Simulation summary

1. In2NP in #156, neutral hydrogen at an interstitial site (H(i)), 36-atom cell, μi = μi(pure element): PBEsol (remark: doubtful) formation energy -0.4 eV
2. Au3Zn in P-6m2, (11-20) surface, 5.8 Å film: PBEsol (remark: doubtful) density of states within about 0.2 eV of the Fermi level 0.442 states/eV per atom
3. Ga4Al3P2As5 in #8, neutral arsenic antisite on the gallium site (As(Ga)) (site 4 of 4), 42-atom cell, μi = μi(pure element): HSE06 formation energy 2.6 eV
4. Ba2Ir3O8 in C2/m, (110) surface, 11.1 Å film: r2SCAN mean distance to the nearest neighbour 2.053 Å, distance between the film's outermost nuclei 9.960 Å, shortest distance between two atoms 1.802 Å
5. Fe6Pt3PdNi2 in #123: r2SCAN density of states within about 0.4 eV of the Fermi level 0.669 states/eV per atom, spin polarisation near the Fermi level -58.55 %, shear modulus (Hill average) 79.85 GPa, Young's modulus (Hill average) 211.2 GPa, elastic constant C11 343.2 GPa, elastic constant C12 84.43 GPa
6. ordered Mg0.5Hg0.5S (100) in #33, 14.2 Å thick film: vdW-DF2 electron affinity 4.4 eV
7. TiNi4Cu3 in I4/mmm, (100) surface, 7.3 Å film: PBEsol density of states within about 0.2 eV of the Fermi level 0.588 states/eV per atom
8. Ru4Ir4Ni (001) in #139, 5.6 Å thick film: HSE06 work function 5.1 eV
9. Ag6SnSb in #123, magnesium atom occupying a tin lattice site (Mg(Sn)), 1 out of 4: BEEF-vdW (remark: doubtful) density of states within about 0.4 eV of the Fermi level 0.303 states/eV per atom
10. CaMgLaAg in P4mm: PET-MAD-S 1.6 (machine-learned potential) formation energy -0.2 eV/atom
11. LaGaSe2 in #63: r2SCAN lattice constant a 4.181 Å, lattice constant b 24.99 Å, lattice constant c 4.228 Å, density 5.513 g/cm³, mean distance to the nearest neighbour 2.777 Å, shortest distance between two atoms 2.436 Å
12. CoPtCu2 (100) in #139, 7.3 Å thick film: MS-B86bl net magnetic moment 0.6 μB/atom
13. La2Ni2In in P4/mbm, (100) surface, 7.5 Å film: PBEsol work function 2.7 eV
14. Ta6Nb5 (001) in #12, 18.5 Å thick film: PBEsol density of states within about 0.2 eV of the Fermi level 1.358 states/eV per atom
15. rutile TiO2 in P42/mnm, La substituting for Ti, 25% La: r2SCAN50 calculated gap between filled and empty levels 6.780 eV, net spin moment of the cell 1 μB, largest spin moment on one atom 0.787 μB
16. In5Al2As7 in #119: HSE06 calculated widest gap near the Fermi level 0.944 eV, calculated gap between filled and empty levels 0.944 eV